Within r2SCAN meta-GGA, a (010) slab of MnFeCo2P2 in Pmc2_1, #26 is found to have a surface energy per unit area of 1.99 J/m².